Simulation summary

δ-WN (P-6m2), Sb substituting for W, 12.5% Sb | DFT-PBE | lattice constant a 2.868 Å | lattice constant c 3.245 Å | mean distance from the doped site to its 6 nearest neighbours 2.623 Å | change in volume per atom 11.36 %
CdMg$_2$O$_3$ (P-3m1) | DFT (LDA) | lattice constant a 3.047 Å | lattice constant c 7.621 Å | density 5.665 g/cm³ | mean distance to the nearest neighbour 2.133 Å | shortest distance between two atoms 2.093 Å